Calculated properties

At the HSE06-D3(BJ)//r2SCAN+rVV10 with a CCSD(T) cluster correction level, the etch step (*O)SiF3 + HCl(g) → *OH + SiClF3(g) (HCl breaking the last Si-O back bond; once the site has reacted with 2 HF) on α-cristobalite SiO2(101) with 4.9 NH2 per nm² (1.63 nm² cell) (remark: not checked against measurements; a better way to the gas may need less; the surface is metastable, as it has a lower form) shows an E_des of the gaseous product of 0.44 eV.
According to rev-vdW-DF2//r2SCAN+rVV10, the etch step *AlF + *N + HF(g) + H2O(g) → *AlF-F + *N-H + H2O(g), where F is shared with Al (HF splitting its H-F bond over AlF and N, with H2O as the proton's relay) on F/H-terminated AlN(10-10) (one F per surface Al, one H per surface N) (computational cell spanning 0.93 nm² in the surface plane) (remark: not checked against measurements; a better way to the gas may need less) has an E_des of the gaseous product of 0.60 eV.
At the RPBE//r2SCAN+rVV10 level, the etch step (*C)2SiF2 + HF(g) + H2O(g) → (*C)SiF3 + *CH + H2O(g) (HF breaking the Si-C back bond, with H2O as the proton's relay; once the site has reacted with 1 HF) on (0001)-oriented 4H-SiC in which every outermost silicon atom carries one hydrogen atom (computational cell spanning 0.98 nm² in the surface plane) (remark: not checked against measurements; a better way to the gas may need less; on the hexagonally stacked one of this polytype's two terraces; other bonds change too) shows an E_des of the gaseous product of -0.04 eV.
At the RPBE//r2SCAN+rVV10 level, the etch step (*Ge)GeF3 + *Ge-F → *Ge + *Ge + GeF4(g) (GeF4 leaving, with a neighbour's F; once the site has reacted with 2 F2) on F-covered Ge(110) with one adatom bound to each topmost Ge (computational cell spanning 1.36 nm² in the surface plane) (remark: r2SCAN+rVV10 missed its lab check on desorption; a better way to the gas may need less; may include the relief of strain in an etched pit; other bonds change too) shows an E_des of the gaseous product of -1.25 eV.
According to RPBE//r2SCAN+rVV10, the etch step (*N)SiF3 + CHF3(g) → *N(CHF2) + SiF4(g) (CHF3 breaking the last Si-N back bond; once the site has reacted with 2 HF) on β-Si3N4(0001) with surface group densities of 6.0 nm⁻² for NH2 and 6.0 nm⁻² for NH (computational cell spanning 1.50 nm² in the surface plane) (remark: not checked against measurements; a better way to the gas may need less) has an E_des of the gaseous product of -0.32 eV.
According to r2SCAN+rVV10, the reaction O-H* + TiCl4 → O-TiCl3* + HCl (first ligand exchange) on hydroxylated rutile SnO2(110) at terminal and bridging OH coverages of 4.7 and 4.7 per nm² (cell cross-section 1.29 nm² parallel to the surface) (remark: not checked against measurements; includes a rearrangement after desorption; sensitive to the slab's thickness) has a desorption energy of the volatile product of 0.01 eV.
At the rev-vdW-DF2//r2SCAN+rVV10 level, the etch step *W + *OH + HF(g) → *W-F + H2O(g) (HF turning OH into H2O; once the site has reacted with 1 HF) on clean monoclinic WO3(001) surface (simulation cell with a 1.08 nm² cross-section parallel to the surface) (remark: not checked against measurements; a better way to the gas may need less) shows an energy to desorb the gaseous product of 2.05 eV.
At the r2SCAN+rVV10 level, the etch step *RuF2 + *F → RuF3(g) (the Ru is an adatom, and takes F from the terrace) on RuAl(110), terrace coverage 4.0 F/nm² (simulation cell with a 1.00 nm² cross-section parallel to the surface) (remark: not checked against measurements; a structure isn't fully relaxed; its electronic state is in doubt; r2SCAN+rVV10's magnetism here may be an artefact; the open-shell product is less sure) shows an energy to desorb the gaseous product of 4.49 eV.